Calculations on boron on Si sites in the B20 CoSi(001) / Ti-terminated TiN(111) coincidence interface (areal solute density 1/1.15 nm⁻², commensurate 6:15 surface cells, θ = 0°, ε(TiN) = 1.5%, -2.4%) with DFT (PBEsol) (remark: not checked against measurements; an idealized interface, with no sites tried inside the TiN; the interface was relaxed in a higher electronic state) yield a ΔE_seg for the lowest-energy segregation site, bulk CoSi substitutional reference (negative = attractive) of -1.14 eV.
Calculations on P on the Co sublattice at the coincidence-site interface of B20 CoSi(001) and O-terminated α-quartz SiO2(0001) (solute on an Co site 1.2 Å from the interface, one per 1.54 nm², 8:7 cell match, 0° rotation, SiO2 strain 2.9% and 1.8%) with DFT (r2SCAN) (remark: not checked against measurements; an idealized interface, with no sites tried inside the SiO2; the partner has distorted; the host has moments that may be an artifact; the interface was relaxed in a higher electronic state; it has split into two defects; the solute relaxes over 1 Å off that site) yield an E_seg vs. substitutional solute in bulk CoSi (E_seg < 0: segregation favored) of -4.83 eV.